Calculated properties

CaLaPTe in R3m, (11-20) surface, 10.8 Å film by hybrid DFT (HSE06) → theoretical band-gap energy 1.29 eV
β-LiSn (001) in I4_1/amd, 4.3-Å-thick slab by optB88-vdW → theoretical band-gap energy 0.00 eV; vs expt.: bulk LiSn (phase not stated): band gap 0 eV (metallic, no gap)
Rh2NiAl3 (101) in P4/mmm, 11.2-Å-thick slab by HISS → theoretical band-gap energy 0.00 eV
Ti2CoGa3 (10-10) in P6_3/mmc, 4.3-Å-thick slab by HISS → theoretical band-gap energy 0.00 eV
BaAgBiSe3 in P2_1/m by SCAN+rVV10 → theoretical band-gap energy 0.94 eV
KNO2 in P21/c, (001) surface, 10.1 Å film by DFT (LDA) → theoretical band-gap energy 2.34 eV
Ba6SnGeO2 in Fm-3m by HSEsol → theoretical band-gap energy 0.00 eV
Zr3Pt2NiAl3 in P-62m by TPSS → theoretical band-gap energy 0.00 eV
SrLa7 in Immm by DFT (PBEsol) → theoretical band-gap energy 0.00 eV
MgY2Sc (110) in P4mm, 14.9-Å-thick slab by DFT (PBEsol) → theoretical band-gap energy 0.00 eV
scheelite LuNbO4 in I41/a by DFT (r2SCAN) → theoretical band-gap energy 4.22 eV
BaZn2 in Imma, (110) surface, 6.3 Å film by AM05 → theoretical band-gap energy 0.00 eV
NbWSSe3 in Pmn2_1 by r2SCAN+D3(BJ) → theoretical band-gap energy 0.00 eV
La5Ag3 in P4/mmm, (110) surface, 10.6 Å film by hybrid DFT (HSE06) → theoretical band-gap energy 0.00 eV
V2Pd2C (10-11) in R-3m, 7.3-Å-thick slab by hybrid DFT (HSE06) → theoretical band-gap energy 0.00 eV
YCuS2 in P212121 by HISS → theoretical band-gap energy 2.52 eV